First-principles data

Task: estimate the r2SCAN+rVV10 result for (ethylcyclopentadienyl)(pyrrolyl)ruthenium adsorbed on non-crystalline Si3N4 with 4.3 surface NH2 and 4.3 surface NH per square nanometer (lateral cell area: 1.16 nm²) (remark: one patch of a glass that a learned potential made; the slab has a lower form).
Answer: change in the surface-normal dipole moment per cell on adsorption, positive if its positive end is on the vacuum side 0.28 e Å, ZPE correction to E_ads 0.04 eV and ΔS_ads^harm at 250 °C, 1 bar -191 J/(mol K)

Task: estimate the PBEsol result for an anatase TiO2 supercell of 16 formula units with 2 Ga and 1 W substituting for Ti (energetically most favorable arrangement found, stress-free cell (P-4m2), referred to ideal anatase axes with a ≤ b, mechanically clamped single-domain response at 0 K) (remark: the same calculation in r2SCAN+rVV10 missed its lab check).
Answer: isotropic average of the static dielectric tensor 42.7, ε_a(0) 51.7, static relative permittivity along the b axis 51.7 and static dielectric tensor component ε_cc 24.6

Q: What does r2SCAN+rVV10 give for tetragonal (P42/nmc) ZrO2:Gd with Gd at a cation-site fraction of 6.25% and compensating V_O at an O-site fraction of 1.56% (lattice-matched to the polar phase's (111) plane under +3% biaxial strain, own minimum-energy orientation, cation disorder from a single Zr30Gd2O63 SQS) (remark: the tetragonal cell is distorted, and is tetragonal only on average)?
A: The density (ρ) is 6.020 g/cm^3 and the effective polar-mode frequency is 214 cm-1.

Task: estimate the HSE06 result for P on O's site in ZrO2 (Pca21) (on the 4a site with 3 Zr + 1 O neighbours at a mean 2.23 Å) (remark: the host's gap may be too narrow; not checked against measurements).
Answer: (+3/+1) charge transition level above the VBM 2.95 eV, (+3/+1) charge transition level below the CBM 2.57 eV, (+1/−1) charge transition level above the VBM 3.31 eV and (+1/−1) charge transition level below the CBM 2.22 eV